Calculated properties

We ran the study of adsorption in HSE06+D4 (starting from r2SCAN's structures) on the (021) surface of Sr2Pd4In3 (Cmce) and found that its ΔE_ads of H (HSE06-D4) is -0.63 eV, its ΔE_ads of S (HSE06-D4) is -2.40 eV and its hydrogen adsorption energy minus sulfur adsorption energy using HSE06 with the D4 dispersion correction is 1.77 eV.